First-principles data

When a Zn atom (bonded to 4 O at 1.92 to 2.04 Å) in a-InGaZnO4 at a low density of 5.24 g/cm³ (defect-free, melt-quenched sample 6) is calculated with r2SCAN (remark: such values missed their lab check; a learned potential made the glass), the ⁶⁷Zn quadrupole coupling constant (C_Q) is -18.2 MHz and the EFG tensor asymmetry is 0.86.